r2SCAN+U gives KCrN2F4 (space group I-4m2) a volume of 15 Å³/atom.
hybrid DFT (HSE06) predicts that aluminium tantalate (space group P21/c, #14) has a calculated band gap of 4.0 eV.
DFT (r2SCAN) predicts that LuMoO4(OH) (space group C2/c, #15) has a formation energy per atom of -2.5 eV per atom.
hybrid DFT (HSE06) predicts that BeHF (space group Cmc21, #36) has a calculated direct band gap of 7.13 eV.
DFT (r2SCAN) gives HfTiGe (space group I4/mmm, #139) a largest local moment of 0.71 μB, a saturation magnetic polarisation Js of 0.00 T, an abs(P(EF)) of 0.0 % and an E(lowest non-FM order) − E(FM) of -10 meV per magnetic atom.
DFT (r2SCAN) predicts that Li2CdMn4N4 (space group Pmm2, #25) has a volume of 13 Å³/atom.
r2SCAN+rVV10 predicts that PdTeBrCl (space group P-1) has a formation energy per atom of -0.5 eV per atom.
r2SCAN+rVV10 predicts that Tl2Au2P2Se6 (space group C2/m, #12) has a magnetic moment per atom of 0.0 μ_B/atom.
DFT (r2SCAN) gives BaFe3Ge5 (space group P6/mmm, #191) a volume of 20 Å³/atom.
the learned potential PET-MAD, at its own relaxed structure and not DFT's gives BeTi2N3 (space group R3m, #160) a MLIP-relaxed volume of 9.11 Å³/atom, a ML-potential energy of formation for structures optimised with the same potential of -1.599 eV per atom and a formation energy with respect to competing phases, with relaxations and energies from the same ML interatomic potential of 49 meV per atom.
DFT (PBE) gives LaCdSn (space group P63/mmc) a formation energy per atom of -0.6 eV per atom.
DFT (PBE) gives Cs2Pd2CrS4 (space group Cmcm) a density of 4.32 g/cm3, a decomposition energy (negative if stable) of 24 meV per atom and a cohesive energy (E_coh) of 3.59 eV per atom.
DFT (r2SCAN) gives elpasolite Cs2NaLuBr6 a volume of 36 Å³/atom.
DFT (PBE) gives SrCaRh (space group Pnma, #62) a density of 4.56 g/cm3, a cohesive energy (E_coh) of 3.34 eV per atom and a density of states at the Fermi energy of 0.59 per eV per atom.
DFT (PBE) gives GdHfN2 (space group Fd-3m, #227) a volume of 13 Å³/atom.
DFT (r2SCAN) gives Sr2YTaO6 (space group P21/c) a magnetic moment per atom of 0.0 μ_B/atom.